HSE06-D3(BJ)//r2SCAN+rVV10 run on α-cristobalite SiO2(101) at a hydroxyl coverage of 4.9 nm⁻² (one OH per silanol Si), reaction O-InMe2* + MeNH2 → O-InMe(NHMe)* + CH4 (co-reactant's ligand exchange; following O-H* + InMe3 → O-InMe2* + CH4; the grafted In is bonded to one O and one OH of the surface), periodic cell with a 1.63 nm² cross section (remark: not checked against measurements; includes a rearrangement of the surface) finished: pre-reaction adsorption energy (negative = energetically favorable) = -1.07 eV